Calculated properties

At the hybrid DFT (HSE06) level, the (100) surface of ZrMoO4 (space group Cmmm) (13.4 Å film) shows a largest single-site spin moment (m_max) of 1.255 Bohr magnetons.
At the r2SCAN+SOC level, RbCrSe2 (space group R3m) shows a largest single-site spin moment (m_max) of 3.213 Bohr magnetons and a maximum magnitude of the site-projected orbital moment of 0.003 Bohr magnetons.
At the TASK level, a freestanding sheet of Na2UI6 (space group R-3, rhombohedral) (2L) shows a largest single-site spin moment (m_max) of 2.275 Bohr magnetons.
According to DFT-PBEsol, a neutral Sn vacancy in Sc2ZnSnN4 (space group Pm) (32-atom cell) has a largest single-site spin moment (m_max) of 0.661 Bohr magnetons.